Computed values

With PBEsol, we obtain for the band of the rock of CH3 bonded to Si (mixed with the antisymmetric Si-C stretch of CH3 bonded to Si; motion of the slab's own bonds; the 3rd highest in wavenumber of 3 such; 12 modes per cell) on silylated α-cristobalite SiO2(101) (OSiMe3 coverage 2.4 nm⁻², OH coverage 2.4 nm⁻²) (simulation cell of 1.6 nm²) (remark: not checked against measurements; one of several forms of this termination; less sure, as it couples to atoms that were held) an infrared intensity per cell for polarization perpendicular to the surface of 2.9 km/mol. Calculations on the band of the symmetric C-H stretch of CH3 bonded to Si (one mode per cell) at the reacting site after the step SiH3CH3(g) → SiH2CH3* + H* (at two bonded surface atoms (bare Si and bare Si)) on Si(110) surface with all other sites capped by H (simulation cell of 1.3 nm²) with PBEsol (remark: not checked against measurements; the product may have lower forms; rough, from few k-points) yield an absolute IR intensity A per cell (E ∥ surface, both directions summed) of 1.3 km/mol.